ReI<sub>3</sub> (R-3m), (10-11) facet | r2SCAN meta-GGA | surface energy: 0.01 J/m2
YLu<sub>3</sub>C<sub>3</sub> (R3c), (10-10) facet | r2SCAN meta-GGA (remark: may be polar) | surface energy: 1.67 J/m2
MgLa<sub>2</sub>O<sub>4</sub> (Cmce), (001) facet | r2SCAN meta-GGA | surface energy: 1.11 J/m2
MgGeP<sub>2</sub> (P-4m2), (210) facet | r2SCAN meta-GGA | surface energy: 0.72 J/m2
hollandite-type V<sub>4</sub>KO<sub>8</sub>, (110) facet | r2SCAN meta-GGA | surface energy: 0.69 J/m2
CrScMgS<sub>4</sub> (Imma), (110) facet | r2SCAN meta-GGA (remark: may be polar) | surface energy: 0.81 J/m2
Ta<sub>2</sub>ZnCuCaN<sub>5</sub> (Cc), (11-1) facet | r2SCAN meta-GGA (remark: may be polar) | surface energy: 1.44 J/m2
Zn<sub>4</sub>KAs<sub>2</sub>P (R-3m), (10-17) facet | r²SCAN+rVV10 (remark: may be polar) | surface energy: 0.55 J/m2
BiAsTeSeS (R3m), (11-20) facet | r²SCAN+rVV10 (remark: perhaps lowered by a distortion) | surface energy: 0.36 J/m2
VTiZnLiN<sub>4</sub> (Pc), (10-1) facet | r2SCAN meta-GGA | surface energy: 1.37 J/m2
Ti<sub>8</sub>Sc<sub>6</sub>ZnMgN<sub>16</sub> (Pmm2), (010) facet | r2SCAN meta-GGA | surface energy: 1.28 J/m2
Li<sub>2</sub>Ge<sub>3</sub>B<sub>12</sub> (P4<sub>2</sub>/mmc), (210) facet | r2SCAN meta-GGA | surface energy: 1.49 J/m2
Bi<sub>2</sub>Ba<sub>4</sub>O (I4mm), (001) facet | r²SCAN+rVV10 | surface energy: 0.43 J/m2
La3RuN5 (I4/mcm), (101) surface | r²SCAN+rVV10 | surface energy: 1.16 J/m2
InY<sub>3</sub>CN (P6<sub>3</sub>mc), (10-12) facet | r2SCAN meta-GGA | surface energy: 1.18 J/m2
BaCaSn6 (P4/mmm), (113) surface | r2SCAN meta-GGA | surface energy: 0.36 J/m2